{"compound": "Al2Ti3", "space_group": "R-3m", "system": "(20-25) surface plane", "method": "r²SCAN", "surface energy per unit area [J m⁻²]": 2.00}
{"compound": "CdSe", "space_group": "P63mc", "system": "(21-30) surface", "method": "r²SCAN", "surface energy per unit area [J m⁻²]": 0.41}
{"compound": "Al4CaSr", "space_group": "F-43m", "method": "linear response in r2SCAN", "total EPC strength": 0.40}
{"compound": "MgFeP", "space_group": "P4/nmm", "method": "Meep, on r2SCAN", "dense-line contrast of the mask [%]": 95.1, "reticle-induced offset in best focus between two pitches [nm]": 6.5}